DFT results

Calculations on lithium iron nitride (Li3FeN2) (Ia-3, no. 206) with DFT-r2SCAN yield a magnetic moment of 0.00 μB per atom. With r2SCAN+rVV10, we obtain for CuInXeBr4 (C2/c, no. 15) a magnetic moment of 0.00 μB per atom. Calculations on the copper iron indium oxide CuFeInO4 (P2/m, no. 10) with r2SCAN+U+rVV10 yield a magnetic moment of 0.00 μB per atom. With DFT-r2SCAN, we obtain for CoMnGaCrN4 (Pmn2_1, no. 31) a magnetic moment of 0.38 μB per atom. With DFT-r2SCAN, we obtain for Fe3Rh4Ga intermetallic (P4_2/mmc, no. 131) a magnetic moment of 1.66 μB per atom. With r2SCAN+rVV10, we obtain for the calcium tin nitride CaSnN2 (Fdd2, no. 43) a magnetic moment of 0.00 μB per atom. Calculations on GaBAs2 (I-42d, no. 122) with r2SCANh yield a magnetic moment of 0.00 μB per atom. Calculations on the magnesium tantalum nitride Mg3Ta2N4 (P2/m, no. 10) with DFT-r2SCAN yield a magnetic moment of 0.00 μB per atom.